At the r2SCAN with a full core hole level, an O atom (neighbours Zn at 1.91 Å (which has 4 O), Zn at 1.98 Å (3 O), In at 2.11 Å (6 O)) in a-In–Ga–Zn–O with cation ratio In:Ga:Zn = 2:2:1 (defect-free, quenched sample 3, 1 eV broadening, energy scale calibrated to ZnO's measured peak) (remark: such values missed their lab check; a learned potential made the glass) shows an onset of the O K-edge absorption (where the cross-section reaches 0.25 Mb) of 531.30 eV, a centroid of the O K-edge absorption (over 528 to 548 eV) of 538.36 eV, a peak energy of the O K-edge absorption (1st of 3 peaks) of 533.3 eV, a peak energy of the O K-edge absorption (2nd of 3 peaks) of 536.8 eV and a peak energy of the O K-edge absorption (3rd of 3 peaks) of 544.1 eV.
At the scalar-relativistic Hartree-Fock level, the isolated neutral Cu–Tc diatomic system (lowest electronic state found, relative to the separate atoms) (remark: not checked against measurements) shows an interaction energy (0.3 Å apart) of 7975.1 eV, an interaction energy (0.35 Å apart) of 5365.1 eV, an interaction energy (0.4 Å apart) of 3714.9 eV, an interaction energy (0.45 Å apart) of 2650.2 eV, an interaction energy (0.5 Å apart) of 1949.2 eV and an interaction energy (0.6 Å apart) of 1038.2 eV.
According to transition-state theory on r2SCAN-D4//PBE0-D3(BJ), the gas-phase reaction Zr(NMe2)4 + H2S → Zr(NMe2)3(SH) + HNMe2 (remark: not checked against measurements; the reactants first form a complex; the barrier from the reactants' complex may be much higher) has a log10 of the rate per molecule in s⁻¹ under 100 Pa of the co-reactant (200 °C) of 3.4, a log10 of the rate per molecule in s⁻¹ under 100 Pa of the co-reactant (300 °C) of 3.2 and a log10 of the rate per molecule in s⁻¹ under 100 Pa of the co-reactant (400 °C) of 3.1.
At the scalar-relativistic LDA level, the isolated neutral F–Ti diatomic system (lowest electronic state found, relative to the separate atoms) (remark: not checked against measurements) shows an interaction energy (0.9 Å apart) of 43.27 eV, an interaction energy (1 Å apart) of 24.49 eV, an interaction energy (1.1 Å apart) of 12.22 eV, an interaction energy (1.2 Å apart) of 3.981 eV, an interaction energy (1.3 Å apart) of -1.241 eV and an interaction energy (1.4 Å apart) of -4.378 eV.
At the r2SCAN with spin–orbit coupling + Boltzmann transport with a constant relaxation time level, Bi3 Sr4 in No. 220 (r2SCAN structure) (remark: the same calculation in r2SCAN missed its lab check on Hall coefficients for a constant mean free path; without dispersion, so weakly bound layers or chains may lie too far apart) shows an ordinary weak-field Hall coefficient at 295 K (negative if electron-like) of 50.0 ×10⁻¹⁰ m³/C.
According to HSE06 on r2SCAN geometries, an In atom (bonded to 6 O; 3.84 Å from the defect) at an O vacancy holding one H (charge +1; as H on metal; the missing O was bonded to 1 In, 1 Ga and 1 Zn; nearest metals Zn at 1.7 Å, In at 2.1 Å, Ga at 2.5 Å, Ga at 3.0 Å and Zn at 3.6 Å) in a-In–Ga–Zn–O with cation ratio In:Ga:Zn = 2:1:1 (remark: such values missed their lab check, which had only other elements; a learned potential made the glass; includes a lasting rearrangement of the glass) has a quadrupole coupling C_Q of ¹¹⁵In of 299 MHz.
According to PBEsol (partly with r2SCAN force constants) + T-matrix and Boltzmann transport, the Znᵢ defect in 3C-silicon carbide (charge +2, no free-carrier scattering, 1e20 defects/cm³) (remark: the same calculation in r2SCAN missed its lab check on dopants that give free carriers; the defect's scattering is probably a little low) has a mean phonon-defect scattering rate from the force-constant change alone (2 THz) of 0.12 ns⁻¹, a mean phonon-defect scattering rate from the force-constant change alone (3 THz) of 0.71 ns⁻¹, a mean phonon-defect scattering rate from the force-constant change alone (4 THz) of 2.7 ns⁻¹, a mean phonon-defect scattering rate from the force-constant change alone (6 THz) of 21 ns⁻¹, a mean phonon-defect scattering rate from the force-constant change alone (8 THz) of 99 ns⁻¹ and a mean phonon-defect scattering rate from the force-constant change alone (12 THz) of 160 ns⁻¹.
According to DFT-r2SCAN, the N_O-C_O associate in monoclinic hafnium oxide in No. 14 (charge +1, at a 3-fold site of O, C1 symmetry, atom: the defect's N, with 1 C and 3 Hf as neighbours) has an on-site force constant (stiffest axis, with all other atoms held) of 51.1 eV/Å², an on-site force constant (middle axis, with all other atoms held) of 17.0 eV/Å² and an on-site force constant (softest axis, with all other atoms held) of 8.07 eV/Å².
According to DD-r2SCAN, Li on Al's site next to Ti on Al's site in wurtzite AlN in P63mc (in its lowest form at each charge) (remark: not checked against measurements) has a lowest principal value of the elastic dipole (positive if it expands the crystal) (charge -1, Fermi level at the valence band top) of -3.4 eV, a middle principal value of the elastic dipole (positive if it expands the crystal) (charge -1, Fermi level at the valence band top) of 12.6 eV and a highest principal value of the elastic dipole (positive if it expands the crystal) (charge -1, Fermi level at the valence band top) of 14.4 eV.
At the r2SCAN on HSE06 geometries level, the Oᵢ-Si_N associate in β-silicon nitride in No. 176 (charge 0, spin 1/2, on the N site with 3 Si at a mean 1.74 Å, about C1 symmetry, nucleus: O with 2 Si at 1.63 to 1.65 Å, part of the defect, 2.8 Å from the atom with the most spin) (remark: this charge is never the stable one; in a test radical the isotropic part was over 25% off the all-electron value) shows an isotropic ¹⁷O hyperfine coupling a of -20.5 MHz and an axial ¹⁷O hyperfine coupling b (A∥ = a + 2b) of -6.90 MHz.
At the scalar-relativistic r2SCAN level, the isolated neutral Ge–Au diatomic system (lowest electronic state found, spin-unrestricted) shows a net number of unpaired spins (1.5 Å apart) of 1, a net number of unpaired spins (1.6 Å apart) of 1, a net number of unpaired spins (1.8 Å apart) of 1, a net number of unpaired spins (2 Å apart) of 1 and a net number of unpaired spins (2.2 Å apart) of 1.
At the HSE06 ΔSCF on HSE06+D3(BJ) geometries level, an O atom (bonded to 1 H at 0.97 Å and 2 Al at 1.84 to 1.96 Å; 1.3 Å into the amorphous Al2O3 from the interface) in a stack of non-crystalline Al₂O₃ on top of a single WSe₂ monolayer (remark: atoms' shifts narrowly missed their lab check; one small model of the interface) shows a core-level O 1s binding-energy shift (relative to the mean line inside the amorphous Al2O3) of 1.44 eV.